DFT results

compound & symmetry & theory & remark & result \\
\hline
Mn$_{3}$Ni$_{2}$RhP$_{3}$ & Amm2, orthorhombic & DFT-r2SCAN & - & V/N 12 Å³/atom \\
K$_{3}$Tl$_{2}$AcO$_{6}$ & C2/m, monoclinic & DFT-r2SCAN & - & ΔE$_{f}$ -1.7 eV per atom \\
Ag$_{3}$Au$_{3}$Ga$_{2}$ & Cmcm, orthorhombic & DFT-r2SCAN & - & shortest Au–Ga bond length 2.58 Å; shortest Ag–Au bond length 2.78 Å \\
LaCu$_{2}$GaSi & P4/nmm, tetragonal & DFT-r2SCAN & - & ΔE$_{f}$ -0.6 eV per atom \\
Sc$_{5}$MgNi$_{4}$ & P4/mmm, tetragonal & DFT-r2SCAN & metallic, and in good metals electrons carry most of the heat & Pugh ratio (K/G) 2.06; P-wave velocity V$_{P}$ 5.48 km/s; shear wave velocity 2.97 km/s; mean sound speed 3.32 km/s; Debye temperature 383 K; minimum lattice thermal conductivity 0.95 W/m·K \\
Zr$_{3}$Ta$_{3}$FeGa$_{2}$ & P-62m, hexagonal & DFT-r2SCAN & - & spectral width of the indefinite-permittivity range 0.00 eV; ⟨ε$_{2}$^inter⟩ (800–2500 nm) 33 \\
cubic struvite analogue CsMgAsO$_{4}$·6H$_{2}$O & - & DFT-r2SCAN & - & EFG V$_{zz}$ (As) 0.00 ×10²¹ V/m² \\
KNiUSe$_{3}$ & Cmcm, orthorhombic & r2SCAN+rVV10 & - & Ni magnetic moment -0.83 Bohr magnetons; U magnetic moment 1.94 Bohr magnetons \\
CaY$_{2}$S$_{4}$ & Pnma, orthorhombic & DFT-r2SCAN & - & hole effective mass along a 0.50 m_e; m$_{h}$* along c 2.2 m_e; hole effective mass along [010] 2.5 m_e \\
Ta2NbW & P4/mmm & DFT-r2SCAN & - & ΔE$_{f}$ 0.0 eV per atom \\
Ca$_{5}$Ir$_{3}$O$_{12}$ & P-62m, hexagonal & DFT-HSE06 & - & calculated band gap E$_{g}$ 0.0 eV \\
La$_{2}$AgZn$_{4}$In$_{3}$ & P-4m2, tetragonal & DFT-r2SCAN & - & C$_{abs}$/V of a small sphere in water (400–700 nm) 17 μm²/μm³; C$_{abs}$/V of a small sphere in water (700–1350 nm) 6.0 μm²/μm³ \\